First-principles data

Calculations on LiRuO3 (P21/m) with GGA-PBEsol yield a shear modulus (Hill average) of 26.54 GPa, a Young's modulus (Hill average) of 69.60 GPa, a Poisson's ratio (Hill average) of 0.311, a longitudinal speed of sound in a polycrystal of 4.645 km/s, a transverse speed of sound in a polycrystal of 2.432 km/s and an elastic Debye temperature of 358.4 K. With HSE, we obtain for Ga5Al2As6Sb (Cm, #8) a lattice constant a of 7.049 Å, a lattice constant b of 4.067 Å and a lattice constant c of 23.38 Å. Calculations on Sc3Se2S (Immm, #71) with r²SCAN yield a volume of 19.5 Å³/atom. With rev-vdW-DF2, we obtain for the (001) surface of Rh2B (Pnnm, #58) (9.4 Å film) a theoretical band gap of 0.00 eV. Calculations on Ni substituting for Au in HfAuIn (P-6m2) (1 in 12) with r²SCAN (remark: doubtful: the cells may differ in a second way, such as a distortion that only some of them made, so their differences needn't come from the stated change) yield a substitution energy of 0.33 eV. With GGA-PBEsol, we obtain for the (110) surface of Sr2Sn2Bi (Cmmm, #65) (13.1 Å film) a surface energy of 0.58 J/m2. Calculations on the (001) surface of strontium tellurate (C2/c, #15) (4.1 Å film) with HSE03 yield a theoretical smallest direct gap of 3.011 eV. With r²SCAN, we obtain for the (10-10) surface of YbZnPb (P63mc) (12.2 Å film) (remark: doubtful) a surface energy of 1.05 J/m2. With WC, we obtain for the (010) surface of AgCuNiSn (Ama2) (8.9 Å film) (remark: doubtful) a density of states within about 0.2 eV of the Fermi level of 0.524 states/eV per atom. With HSE, we obtain for the (110) surface of AgBi3O4Br2 (Amm2) (5.9 Å film) (remark: doubtful: it includes the strain energy of another functional's geometry) a surface energy of 0.48 J/m2. Calculations on LaPtCu4 (P-6m2) with r²SCAN yield a lattice constant a of 5.181 Å and a lattice constant c of 4.180 Å. Calculations on Li substituting for Mg in MgAg2TeSe4 (Imma) (1 in 4) with r²SCAN yield a substitution energy of 0.94 eV. With DD-r2SCANH, we obtain for Cl substituting for O (site 4 of 4) in LiInW2O8 (C2/c) (1 in 32) a theoretical widest gap near the Fermi level of 3.134 eV, a theoretical gap between filled and empty levels of 2.335 eV, a net spin moment of the cell of 1 μB and a largest spin moment on one atom of 0.427 μB. With HISS, we obtain for the (110) surface of IrNi3CuAl5 (P4mm) (4.1 Å film) a density of states within about 0.2 eV of the Fermi level of 0.412 states/eV per atom. With r²SCAN, we obtain for substitutional germanium on the aluminum site (site 1 of 3) in RuCu4Al10 (I4/mmm, #139) (1 in 20) a substitution energy of 0.40 eV. With PET-OMat-S (machine-learned potential), we obtain for Cs4KCuBi2 (R-3m, #166) a bulk modulus of 11 GPa. With r²SCAN, we obtain for the (110) surface of MnP-type iridium monosilicide (5.6 Å film) a surface energy of 2.27 J/m2. Calculations on a (10-10) film of Rb2LiCrI6 (about 14 Å thick (on the ordered crystal's own axes)) with HSE yield a largest spin moment on one atom of 3.228 μB. Calculations on the (001) surface of Ag8In2Sn (C2/m) (12.7 Å film) with MGGAC yield a work function of 4.31 eV. Calculations on Cs2CuAs (Cmcm, #63) with r²SCAN yield an energy of formation of -0.43 eV/atom. Calculations on substitutional antimony on the sulfur site (site 3 of 3) in Pb6S5Se (Pmmm, #47) (1 in 10) with r²SCAN (remark: doubtful) yield a net spin moment of the cell of 0.111 μB and a largest spin moment on one atom of 0.034 μB. Calculations on the (11-20) surface of BaPdP (P-6m2, #187) (10.4 Å film) with r²SCAN yield a mean distance to the nearest neighbour of 2.654 Å, a distance between the film's outermost nuclei of 8.709 Å and a shortest distance between two atoms of 2.310 Å. Calculations on a neutral vacancy on the zinc sublattice (site 4 of 4) in SrCa3Zn8 (P3m1, #156) (36-atom cell, from the pure elements) with DFT-LDA (remark: doubtful: it includes the strain energy of another functional's geometry) yield a defect formation energy of 1.39 eV. Calculations on TlNiGaF6 (P312, #149) with r2SCAN+rVV10 (remark: doubtful: it includes the strain energy of another functional's geometry) yield an energy of formation of -2.49 eV/atom. With HSE, we obtain for Pt5Cu6 (P1, #1) a density of states within about 0.4 eV of the Fermi level of 0.426 states/eV per atom. With DFT-LDA, we obtain for BaIrRhCu (R3m, #160) (remark: doubtful: it includes the strain energy of another functional's geometry) an energy of formation of -0.01 eV/atom. Calculations on a (100) film of Pt4In (about 9 Å thick ({310} on the underlying cubic axes), with Pd for the outermost Pt) with GGA-PBEsol yield a work function of 4.80 eV. With MACE-MPA-0 (machine-learned potential), we obtain for Ti5NbCo6 (Immm, #71) a lowest optical phonon at the zone centre (negative if imaginary) of 90.22 cm⁻¹. With mBEEF, we obtain for ZrAu3 (Pmmn, #59) a density of states within about 0.2 eV of the Fermi level of 0.449 states/eV per atom. Calculations on NiPt3Si8 (Pm-3m, #221) with GGA-PBEsol yield a density of states within about 0.4 eV of the Fermi level of 0.338 states/eV per atom and a highest zone-centre vibration of the computed cell of 409.1 cm⁻¹. With BEEF-vdW, we obtain for the (110) surface of HfPd5In4 (P4/mmm, #123) (9.4 Å film) a work function of 4.52 eV. With r2SCAN+D3(BJ), we obtain for a sheet of UO2F2 (R-3m) (4 layers) an electron affinity of 6.40 eV.